CaCu5-type YCo$_5$; r2SCAN + SOC; orbital moments (spins along c, Y) -0.023 μB; orbital moments (spins along a, Y) -0.011 μB
Ti$_2$VPtC (titanium vanadium platinum carbide) (space group P4/mmm, no. 123); r2SCAN + SOC; orbital moments (spins along c, V) -0.004 μB; orbital moments (spins along a, V) -0.009 μB